{"formula": "InGaSe2", "sg": "P3m1", "case": "sheet, 1 layer", "xc": "PET-OMat-S+D3(BJ) (machine-learned potential)", "cleavage energy [J m⁻²]": 0.30}
{"formula": "lead selenite", "sg": "P2_1/m", "case": "isolated sheet, 2 layers", "xc": "rev-vdW-DF2", "cleavage energy [J m⁻²]": 0.83}
{"formula": "α-tin monoxide", "case": "isolated sheet, 1 layer", "xc": "DFT-LDA", "cleavage energy [J m⁻²]": 0.50}
{"formula": "mackinawite (iron(II) sulfide)", "sg": "P4/nmm", "case": "isolated sheet, 1 layer", "xc": "rVV10", "cleavage energy [J m⁻²]": 0.47}
{"formula": "HfPt2S6", "sg": "P-31m", "case": "isolated sheet, 2 layers", "xc": "r2SCAN+D3(BJ)", "cleavage energy [J m⁻²]": 0.33}
{"formula": "H2NiO2", "sg": "P-3m1", "case": "sheet, 1 layer", "xc": "r2SCAN+rVV10", "cleavage energy [J m⁻²]": 0.69}
{"formula": "3R-MoSSe", "case": "isolated sheet, 1 layer", "xc": "PBE+D3(BJ)", "cleavage energy [J m⁻²]": 0.56}
{"formula": "In2TeSe", "sg": "Cm", "case": "sheet, 1 layer", "xc": "PET-MAD-S 1.6+D3(BJ) (machine-learned potential)", "cleavage energy [J m⁻²]": 0.29}